Computed values

Task: estimate the DFT-PBE result for Sb_Bi (next to 2 Li and 9 Na) in Bi2Li3Na3 [#187] (1 in every 6 substituted).
Answer: a 5.164 Å, c 9.195 Å, mean distance between the dopant and its 11 nearest neighbours 3.185 Å and ΔV_atom/V_atom -1.162 %

Q: What does DFT (LDA) give for As_N (next to 1 Ga and 3 In) in Ga2InN3 [#156] (1 in every 12 substituted)?
A: The a is 3.313 Å, the c is 8.289 Å, the mean distance between the dopant and its 4 nearest neighbours is 2.343 Å and the ΔV_atom/V_atom is 5.994 %.

Task: estimate the PBE0@PBE result for the (110) surface of HfSnS4 [I41/a] (8.8 Å film).
Answer: calculated bandgap 2.41 eV

Q: What does DFT-HSE06 give for the (010) surface of In2GaAs3 [Imm2] (12.6 Å film)?
A: The ionization potential (IP) is 5.15 eV.

Q: What does DFT-PBE give for a (100)-oriented NiPt2Ti3Ge3 surface [#119] (4.1-Å-thick slab)?
A: The surface energy σ is 1.64 J/m2.

Task: estimate the rev-vdW-DF2 result for Hf_Zr in ZrTiCN [#160] (1 in every 7 substituted).
Answer: mean density of states in a window of roughly ±0.4 eV centred on EF 0.303 states/eV per atom

Task: estimate the DFT-PBEsol result for neutral Hf_Ta in Ta3HfC4 [#221] (supercell of 32 atoms) (remark: doubtful).
Answer: mean density of states in a window of roughly ±0.4 eV centred on EF 0.296 states/eV per atom

Task: estimate the DFT-PBEsol result for a (11-20)-oriented PtK2C2 surface [#164] (5.1-Å-thick slab).
Answer: E_vac − E_CBM 0.56 eV

Q: What does PET-MAD-S 1.6 (machine-learned potential) give for neutral Si_i in MnP-type PtSi (32-atom cell, Pt-rich growth conditions)?
A: The formation energy is 5.30 eV.

Q: What does DFT-PBEsol give for GeSn7 [#215]?
A: The mean density of states in a window of roughly ±0.4 eV centred on EF is 0.118 states/eV per atom.

Task: estimate the DFT-PBEsol result for a (110)-oriented Sn4PbSe5 surface [#139] (12.0-Å-thick slab).
Answer: E_vac − E_CBM 3.69 eV

Q: What does DFT-PBEsol give for neutral v_Al (4-fold site) in Al3ScC3 [#194] (42-atom supercell, referenced to the pure elements) (remark: doubtful)?
A: The formation energy is 5.51 eV.